DFT results

Compound, Symmetry, Case, Method, Remark, Result
amorphous indium gallium zinc oxide with an atomic ratio of In:Ga:Zn = 1:2:1, -, "H atom (neighbours Ga at 1.65 Å (which has 3 O), Zn at 1.76 Å (3 O); nearest O at 2.59 and 2.68 Å) at an O vacancy holding one H (charge 0; as H on metal; the missing O was bonded to 2 Ga and 1 Zn; nearest metals Zn at 1.7 Å, Ga at 1.9 Å, Ga at 1.9 Å, Ga at 3.1 Å and Zn at 3.3 Å)", LAK on r²SCAN geometries, a learned potential made the glass; it may ionize in a larger cell; this form is never the stable one in HSE06, site-projected s spin magnetisation (PAW sphere) 0.032 electrons
GaAlAs2 (P-4m2) at a substitutional Mg doping level of 1.4×10²¹/cm³ (12.5% of Al positions), -, "long-range-ordered alloy, regularly spaced neutral dopants, constrained to the pristine r2SCAN cell, no SO coupling", LAK on r²SCAN geometries, not checked against measurements, height of the valence-band maximum (VBM) above the Fermi energy 0.245 eV; E_CBM − E_F 2.007 eV
"hydroxylated hexagonal La2O3(0001), with 10.0 OH per nm²", -, "etch step *La + *OH + HCl(g) → *La-Cl + H2O(g) (HCl turning OH into H2O), periodic slab with a lateral area of 1.20 nm²", r²SCAN+rVV10, "not checked against measurements; the surface has many forms, and lower ones may exist; the surface is metastable, as it has a lower form", energy of the separated products relative to the separated reactants -1.30 eV; ΔE_rxn from isolated reactants to adsorbed products (before desorption) -1.68 eV
"Si dangling bond with three Si back-bonds near the SiO2/Si0.75Ge0.25(001) interface, the Si0.75Ge0.25 strained to Si", -, "0.8 Å into the Si0.75Ge0.25 from interface 2, total charge +1, reaction: Si-H → H in one of that atom's back bonds", DFT (r2SCAN), one path at one site in one model; the products have a lower arrangement; the same calculation in HSE06 missed its lab check, "relative energy of the final state, referenced to the neutral passivated site and a Si0.75Ge0.25 VBM hole 1.81 eV"
missing arsenic atom near the interface of Al0.25Ga0.75As coherently grown on GaAs(001), -, "5.0 Å into Al0.25Ga0.75As from interface 1, local environment 1 Al + 3 Ga", hybrid DFT (HSE06), one site in one model; a metastable level; includes a wider rearrangement of the stack; not converged with the cell's size; this method missed its lab check; includes rebonding, "ε_vert(-1→-2) − E_VBM(GaAs) 1.58 eV; E_rel (q: -1 → -2, after the vertical transition) 0.40 eV; ε_vert(-2→-1) − E_VBM(GaAs) 0.73 eV; E_rel (q: -2 → -1, after the vertical transition) 0.46 eV; mass-weighted displacement ΔQ between charge states -1 and -2 11.1 amu^½ Å"
zirconium nitride, "Fm-3m, #225", cadmium in an interstitial position, RPBE on r²SCAN geometries, not checked against measurements; it pushes an atom of N off its site, solution energy of Cd relative to bulk Cd 11.23 eV
wurtzite aluminum nitride, "P63mc, #186", "carbon in an interstitial position, charge +1, Cs symmetry, local vibrational mode: the only one, mainly a stretch of N-C", DFT (r2SCAN), -, fraction of the mode's kinetic energy localized on the defect's C atom 0.52; mode kinetic energy fraction on N at 1.24 Å from the defect's C 0.48; angle of the mode eigenvector to the crystallographic c axis at the defect's carbon atom 52 degrees
cubic indium oxide, -, "magnesium–gallium complex (Mg_In–Ga_In), charge 0, spin 1/2, on the In site with 6 O at a mean 2.18 Å and the In site with 6 O at a mean 2.19 Å, about C1 symmetry, nucleus: In with 6 O at 2.18 to 2.20 Å, 3.78 Å from the atom with the most spin", PBEsol on HSE06 geometries, "a lower, rearranged state exists", ¹¹⁵In nuclear quadrupole coupling constant 147 MHz; site spin magnetisation (Voronoi-cell integration) -0.002 electrons
α-cristobalite SiO2(101) with 4.9 single silanols per nm², -, "F atom (in F4H3N2W; bonded to W) of the adsorbed product of the step O-WF5* + N2H4 → O-WF4(NHNH2)* + HF (earlier: WF6 binds at O-H and loses F as HF), coverage 0.61 per nm²", r²SCAN ΔSCF on r²SCAN+rVV10 geometries, not checked against measurements; the product may have lower forms, initial-state contribution to the fluorine 1s chemical shift from fluorine bonded to tungsten in WF6 vapour -1.29 eV
"hydrolytic Si–Si scission of Si(OH)3-Si(GeH3)3, a cluster model for SiGe, in water", -, "in neat water with 3 additional explicit waters, direct route without adduct formation", ωB97M-V/SMD//B3LYP-D4, this method missed its lab check, "ΔG‡(25 °C, largest rise from reactants or any earlier minimum) 83.4 kJ/mol; common logarithm of the transition-state theory (TST) rate per bond per second in pure water at 25 °C -1.8"
vitreous Hf2Si2O5N2, -, "reaction Si-N + H2 → Si-H + H-N of one molecule with one Si-N bond, at the bond with the lowest-energy activated complex found", rev-vdW-DF2 on r²SCAN+rVV10 geometries, "barely checked against measurements; a learned potential made the glass; probably about 0.2 eV too low, to judge by coupled cluster on molecules; the search is unsure in glasses with a metal; the attacked bond doesn't fully break; a higher saddle may lie on the way", ΔE‡ relative to the molecule's lowest minimum beside the bond 1.26 eV
(0001) surface of β-Si3N4 terminated by NH2 (6.0 nm⁻²) and NH (6.0 nm⁻²), -, "etch step (*N)2(*NH)Sn(NH2) + HCl(g) → (*N)2(*NH)SnCl + NH3(g) (HCl replacing NH2; Sn in place of the reacting Si atom), periodic slab with a lateral area of 1.50 nm²", r²SCAN+rVV10, the saddle covers only a later part of the step, zero-point correction to the activation barrier (from the start of the path) -0.05 eV; ZPE(TS) − ZPE(separated reactants) 0.17 eV
vapor-phase ligand metathesis of SiBr4 with Ga(CH3)3 giving SiBr3CH3 and Ga(CH3)2Br, -, -, r²SCAN-D4//ωB97X-D3(BJ), not checked against measurements, enthalpy barrier at 298 K with respect to the free reactants on the singlet potential energy surface 98.7 kJ/mol
Ru(0001)-(1×1)-H with H in all fcc hollows, -, "N atom (in C12H31MoN4, which has no bond to the surface; bonded to 2 C and Mo) of reacted Mo(NtBu)2(NMe2)2 (turned into C12H31MoN4 (with H from the slab, with no bond to the surface)), 0.63 nm⁻² coverage", r²SCAN on r²SCAN+rVV10 geometries, "other products may be lower; a charge-transfer final state, so the main line may lie higher", "N Bader charge (core-hole state, incl. hole charge) -1.16 e; gain in QTAIM electron population of the adsorbate due to the core hole (exaggerates the charge transfer) 0.71"
Ru diffusion in the Cu bulk, -, -, RPBE+D4, the same calculation in r2SCAN missed its lab check, migration energy of the Ru–vacancy pair on Cu sites 1.23 eV
the fourth intermediate in the aqueous cleavage of the Si-N bond of Si(NH2)2(OH)-NHSiH3 (a cluster model of silicon nitride) by acid hydrolysis with H3O⁺, -, "6 further explicit waters, etchant at 1 mol/L, associative path; at this point: adduct", B3LYP-D4/C-PCM, -, r(Si–N_leaving) 1.736 Å